Computed values

Crystal & Symmetry & Case & Functional & Remark & Result \\
\hline
Fe$_5$Co$_6$Si & Immm, #71 & - & PET-OMat-S (machine-learned potential) & - & bulk modulus K 159 GPa \\
Au$_3$Ag$_9$Sn$_4$ & P3m1, #156 & Pd$_\text{Ag}$ (site 4 of 9), with 2.78% palladium & optPBE-vdW & doubtful & N(E) within ~0.4 eV of E$_F$ 0.353 states/eV per atom \\
Fr$_2$CuF$_5$ & P4/mmm, #123 & - & HSE06 & - & N(E) within ~0.4 eV of E$_F$ 0.000 states/eV per atom; highest spin moment of any atom 1.305 Bohr magnetons \\
Ca$_2$MgAu & P4/mmm, #123 & neutral V$_\text{Ca}$, 32 atoms per supercell & PBEsol & - & N(E) within ~0.4 eV of E$_F$ 0.707 states/eV per atom \\
ScIn$_4$AlN$_6$ & C2, #5 & neutral Al$_\text{In}$ (site 4 of 4), 36 atoms per supercell & r²SCAN & - & average outward displacement of the defect's nearest neighbors -0.210 Å; maximum host-atom displacement 0.217 Å \\
HfBiTe & R-3m & sheet, 4 layers & r2SCAN+D3(BJ) & - & mean nearest-neighbour distance 2.905 Å; thickness d from the bottommost to the topmost atom 25.89 Å; mean spacing of neighbouring layers 7.342 Å \\
Zr5P2Se4 & C2/m & Pb substituting for Zr (site 1 of 3), 1 in 15 & r2SCAN+SOC & - & N(E) within ~0.4 eV of E$_F$ 0.420 states/eV per atom \\
Rb$_2$VCl$_5$Br & I4mm, #107 & neutral interstitial vanadium, relative to the pure elements, supercell of 36 atoms & PBEsol & - & E$_{form}$ -1.0 eV \\
Cd$_2$SnSiAs$_4$ & I-42m, #121 & neutral Si$_\text{As}$, 32 atoms per supercell & HSE06 & - & N(E) within ~0.4 eV of E$_F$ 0.163 states/eV per atom \\
Mn$_2$PtGe & P4/mmm, #123 & In$_\text{Ge}$, 1-in-8 replacement & r2SCAN+rVV10 & - & N(E) within ~0.4 eV of E$_F$ 0.520 states/eV per atom; spin polarization ratio near the Fermi energy -2.52 %; net μ$_{spin}$ per cell 63.29 Bohr magnetons; highest spin moment of any atom 3.993 Bohr magnetons \\
spinel nickel germanate & - & Rh$_\text{Ge}$, 1-in-4 replacement & r²SCAN & - & ΔE$_{sub}$ 4.8 eV \\
In$_2$Se (indium(I) selenide) & P2$_1$/m, #11 & - & HSE06 & - & V/N 27 Å³ per atom \\